Formula; Space group; Case; Method; Remark; Result
spinel ZnIn₂O₄; -; -; DFT-r2SCAN; -; bulk modulus 157 GPa
ordered Mg₀.₈Zn₀.₂O; C2/m, #12; -; the Bethe-Salpeter equation for an X-ray absorption spectrum (on r2SCAN's bands); at one of O's 3 sites; BSE absorption cross-section at the first O K-edge peak 2.07 Mb
CuAl₃As₂Te₂; P4̄m2, #115; -; Boltzmann equation in the hybrid HSE06; -; "proportion of lattice thermal conductivity due to interband phonon tunnelling at 300 K (Boltzmann transport, HSE06) 0.39 %; κ_L anisotropy (max/min) at 300 K from the HSE06 phonon BTE 2.08; lattice thermal conductivity along the least conductive direction at 300 K (BTE, HSE06) 7.53 W/mK; mean relative phonon linewidth at 300 K (BTE, HSE06) 0.59 %; direction-averaged lattice thermal conductivity κ_lat at 300 K from the HSE06 phonon BTE 12.96 W/mK; orientation-averaged phonon thermal conductivity at 300 K for a crystallite size of 20 nm, calculated with the HSE06 hybrid functional 3.16 W/mK"
TiMoN2; P63/mmc; (10-13) surface; DFT-r2SCAN; -; surface energy σ 1.2 J/m2